Computed values

HSE06 on r2SCAN geometries run on amorphous InGaZnO_x (In/Ga/Zn molar ratio 3/2/1), In atom (bonded to 4 O; to 5 O without the defect; 2.23 Å from the defect) at an O vacancy (charge 0; the missing O was bonded to 1 In, 1 Ga and 1 Zn; nearest metals Zn at 1.6 Å, Ga at 1.6 Å, In at 2.2 Å, Ga at 3.2 Å and Ga at 3.7 Å) (remark: such values missed their lab check, which had only other elements; a learned potential made the glass) finished: quadrupole coupling C_Q of ¹¹⁵In = -207 MHz